Simulation summary

r2SCAN predicts that the (100) face of TiUBaO₆ (space group P2₁/c, #14) (Ba-terminated, with O beneath) has an out-of-plane displacement of outer barium atoms (positive away from the slab centre) of -0.41 angstrom.
r2SCAN+U gives the (111̄) face of MnCaSi₂O₆ (space group C2/c, #15) (CaO-terminated, with Si beneath, from the bulk band edges) a valence band maximum below the vacuum level of 4.70 eV.
r2SCAN predicts that the (100) face of NaRbO (space group P4/nmm, #129) (terminated by a half-occupied layer of NaRbO, with NaRbO beneath) has a surface energy γ of 0.48 J m⁻².
r2SCAN gives the (100) surface of CaY3In2 (space group Pmma) (ending in half a plane of CaY over Y2In2) a vacuum work function of 2.77 eV.